{"compound": "cubic aluminum", "space_group": "#225", "system": "atomic Cl adsorbate on the (111)-oriented surface, Cl adsorbed at the close-packed B step (triangular microfacet) of unreconstructed stepped (332) with 13.1 Å wide terraces, coordinated to 1 edge Al, one adsorbate every 8.5 Å along the step", "method": "DFT-PBEsol", "remark": "not checked against measurements", "energy relative to its best terrace site [eV]": -0.36}
{"compound": "Pd_3 cluster supported on a MoSe2 monolayer", "system": "unreacted with the surface", "method": "DFT-PBEsol", "remark": "the same calculation in r2SCAN+rVV10 missed its lab check", "energy of the heaped or upright form less the flat-lying form [eV]": 1.68}